Calculated properties

Within DFT (PBEsol), a neutral Mg vacancy (4-fold site) in SrMg2Sn2 [P4/nmm] (30-atom cell, from the pure elements) is found to have a formation energy of 1.60 eV.
V_Sc⁰ (site 2 of 3) in Sc5ZrSb6 [C2/m] (48-atom host supercell, chemical potentials taken from the elemental phases) was studied in HSE06 hybrid DFT (remark: doubtful: it includes the strain energy of another functional's geometry), where its formation energy equals 2.92 eV.
A neutral Zr-on-S antisite (site 1 of 2) in ZrS2I2 [C2/m] (30-atom cell, from the pure elements) was studied in r2SCAN meta-GGA (remark: doubtful: it includes the strain energy of another functional's geometry), where its formation energy equals 0.94 eV.
H_i⁰ in HgZn4S5 [I-4] (30-atom host supercell, chemical potentials taken from the elemental phases) was studied in r2SCAN+D4, where its formation energy equals 1.91 eV.
V_Zr⁰ (site 2 of 2) in Zr3TiN4 [P-1] (32-atom host supercell, chemical potentials taken from the elemental phases) was studied in r2SCAN meta-GGA, where its formation energy equals 2.37 eV.
Within HSE06 hybrid DFT, a neutral As-on-In antisite (next to 3 As and 1 P) in In3P2As [P63mc] (36-atom cell, from the pure elements) (remark: doubtful: it includes the strain energy of another functional's geometry) is found to have a formation energy of 2.13 eV.
Within rev-vdW-DF2, Al_As⁰ in In2Al2AsSb3 [P1] (32-atom host supercell, chemical potentials taken from the elemental phases) (remark: doubtful: it includes the strain energy of another functional's geometry) is found to have a formation energy of 2.09 eV.
Within r2SCAN+D3(BJ)-ATM, V_Sc⁰ (10-fold site) in Sc4CSb2 [I4/mmm] (35-atom host supercell, chemical potentials taken from the elemental phases) is found to have a formation energy of 1.50 eV.